Calculated properties

Compound; Symmetry; Case; Method; Work function [eV]; experimental value
LaYCu4; C2/m; (001) surface; r2SCAN meta-GGA; 3.20; -
Th2NiN; Cmcm; (130) surface, no spin; DFT-LDA; 3.00; -
N3NbSc2(001); I4/mmm, no. 139; -; r2SCAN meta-GGA; 2.15; -
tetragonal WSi2; I4/mmm; (103) surface; r2SCAN meta-GGA; 4.55; WSi2 (I4/mmm): work function 4.7 eV (300 K)
LuScSb2; P-3m1; (10-12) surface; r2SCAN+rVV10; 4.12; -
In7Pd16Zr6(100); Fm-3m, no. 225; -; r2SCAN meta-GGA; 4.22; -
Al2N6W3(0001); P6_3/mcm, no. 193; -; r2SCAN meta-GGA; 3.43; -
BiCaSn2(041); Cmcm, no. 63; -; r2SCAN+rVV10; 3.97; -
YCoAl; Imma; (211) surface; r2SCAN meta-GGA; 3.34; -
Ni2PtGa3; P212121; (001) surface, no spin; r2SCAN meta-GGA; 4.42; -
N4NbTi2(201); Cmmm, no. 65; -; DFT (PBEsol); 4.07; -
Nb; Im-3m; (001) surface; r2SCAN meta-GGA; 3.53; work function 4.02 eV (bcc, single crystal, (001) face)
Y2Pd; Pnma; (010) surface; DFT (PBEsol); 3.23; -
PrNiGe2; Cmcm; (001) surface, no spin; r2SCAN meta-GGA; 3.94; -
Ba3Cu4P2; P-3m1; (10-12) surface; r2SCAN+rVV10; 2.32; -
CuNi2Ti(110); I4/mmm, no. 139; non-spin-polarized; r2SCAN meta-GGA; 4.31; -
Ac3GeS2(010); Immm, no. 71; -; r2SCAN meta-GGA; 2.34; -
Sc2InSe; P63/mmc; (10-11) surface; r2SCAN meta-GGA; 3.63; -
Fe2LuP2(103); I4/mmm, no. 139; non-spin-polarized; r2SCAN meta-GGA; 4.05; -
Zr6RuO; P-1; (121) surface; r2SCAN meta-GGA; 3.86; -
Au3Re4Ta8(001); I4/mmm, no. 139; -; r2SCAN meta-GGA; 4.97; -
BBe6N4(11-20); R3m, no. 160; -; r2SCAN meta-GGA; 3.35; -
C3ScTa3(001); Cmcm, no. 63; -; DFT (PBEsol); 3.68; -
GeZr(211); Pnma, no. 62; -; r2SCAN meta-GGA; 3.78; -